Calculated properties

In3AlN4 (P3m1), (11-20) surface, 5.1 Å film by GGA-PBEsol -> calculated minimum direct energy gap 0.452 eV
tetragonal cuprous sulfide (001), 13.0 Å slab by PET-OMAD-S (machine-learned potential) -> γ_surf 0.59 J m-2
Fe3Co, (010) film, about 8 Å thick ({110} on the underlying cubic axes), with Pd for the outermost Co by LDA -> net spin moment 2.21 μB/atom
GaIn2Sb3 (010) (No. 44), 13.8 Å slab by GGA-PBE -> EA 4.19 eV
S4SnTi (No. 10) by MACE-MPA-0 (machine-learned potential) (remark: doubtful: it includes the strain energy of another functional's geometry) -> enthalpy of formation -0.77 eV/atom
CoFeTe2 (100) (No. 44), 5.9 Å slab by GGA-PBEsol -> density of states N(E) averaged over approximately EF ± 0.2 eV 0.802 states/eV per atom, spin polarization near the Fermi level -9.96 %, largest single-site spin moment (m_max) 1.974 μB
tungsten disulphide (No. 194) by PBE0@PBE -> calculated band gap 2.00 eV; vs measured: band gap 1.4 eV (bulk, indirect)
Al2CoRu (110) (No. 123), 6.2 Å slab by GGA-PBEsol -> density of states N(E) averaged over approximately EF ± 0.2 eV 1.077 states/eV per atom
Ag4Li3Mg (No. 229) by GGA-PBE -> D_calc 5.890 g/cm³, nearest-neighbor distance averaged over all atoms 2.794 Å, unit cell dimension a 6.453 Å, average distance from Mg to its 8 nearest neighbors 2.794 Å, average distance from Li to its 8 nearest neighbors 2.794 Å
Cl4MoO4W (No. 6) by LDA (remark: doubtful: it includes the strain energy of another functional's geometry) -> enthalpy of formation -1.81 eV/atom
La4Sb3 (I-43d) by r²SCAN -> density of states N(E) averaged over approximately EF ± 0.4 eV 0.925 states/eV per atom
Br2CoCrS2 (No. 25), 2D sheet, layer count 2 by rVV10 -> largest single-site spin moment (m_max) 2.575 μB
As2Pd2Sr (100) (No. 139), 8.9 Å slab by PBE+rVV10L -> density of states N(E) averaged over approximately EF ± 0.2 eV 0.423 states/eV per atom
monoclinic InGaO3 (C2/m), (100) surface, 6.5 Å film by GGA-PBE -> nearest-neighbor distance averaged over all atoms 1.937 Å, vertical distance between the film's topmost and bottommost nuclei 4.343 Å, closest atom–atom distance 1.871 Å
BaZrO3 (I4/mcm), neutral Ba vacancy, 30-atom cell by GGA-PBE -> mean radial displacement of the defect's first coordination shell (positive outward) 0.071 Å, maximum host-atom displacement 0.138 Å
YSc2Al3N6 (C2), neutral N interstitial, 36-atom cell by mBJ -> net spin magnetisation per cell 1 μB, largest single-site spin moment (m_max) 0.251 μB
N2OTi2Zr (110) (No. 107), 10.9 Å slab by GGA-PBE -> density of states N(E) averaged over approximately EF ± 0.2 eV 0.423 states/eV per atom
hafnium zirconate (100) (No. 59), 7.1 Å slab by GGA-PBE (remark: doubtful: it includes the strain energy of another functional's geometry) -> γ_surf 0.93 J m-2
Al3CoCuNi (010) (No. 38), 8.2 Å slab by r²SCAN -> nearest-neighbor distance averaged over all atoms 2.442 Å, vertical distance between the film's topmost and bottommost nuclei 6.446 Å, closest atom–atom distance 2.372 Å
HfTa2C3 (P-3m1) by PET-OMat-S (machine-learned potential) -> minimum optical phonon frequency ω_min at the Γ point (imaginary modes negative) 102.1 1/cm
Cu5Ni (010) (No. 65), 5.3 Å slab by optB88-vdW (remark: doubtful: it includes the strain energy of another functional's geometry) -> γ_surf 1.89 J m-2
GaAlPAs (P3m1) by GGA-PBEsol -> enthalpy of formation -0.43 eV/atom
N2NbV (11-20) (No. 156), 9.2 Å slab by WC -> density of states N(E) averaged over approximately EF ± 0.2 eV 0.715 states/eV per atom
HfNbS4 (No. 10) by PBE+D3(BJ) -> cell volume per atom 19.7 Å3/atom